Simulation summary

cubic ScAgNiGa [F4̄3m, #216] by TM (remark: doubtful: it includes the strain energy of another functional's geometry) -> total energy with respect to the P63mc structure 27.37 meV per atom
2H-zinc sulfide, wurtzite starting geometry by PET-OMAD-S (machine-learned potential) -> total energy with respect to the P63mc structure 1.72 meV per atom
hexagonal Te₂Se [P6₃mc, #186], Cmc2₁ starting structure by r2SCAN+D3(BJ) -> total energy with respect to the P63mc structure 0.00 meV per atom
3C-SiC [F-43m] by r2SCAN-L -> total energy with respect to the P63mc structure -0.44 meV per atom
hexagonal HfCuSn [P6̄2m, #189] by r2SCAN meta-GGA -> total energy with respect to the P63mc structure 56.90 meV per atom
zinc-blende tungsten mononitride by DFT-LDA (remark: doubtful: it includes the strain energy of another functional's geometry) -> total energy with respect to the P63mc structure 491.0 meV per atom
hexagonal CaAgAs [P6̄2m, #189] by DFT-LDA -> total energy with respect to the P63mc structure -42.60 meV per atom